Simulation summary

Q: What does r2SCAN+rVV10 give for Co4Ta5Te6 in P-3m1, no. 164?
A: The D_calc is 9.22 g/cm^3, the formation energy ΔE_cp relative to the most competing phases is 66 meV atom⁻¹, the cohesive energy is 5.41 eV per atom and the density of states at the Fermi energy is 0.15 per eV per atom.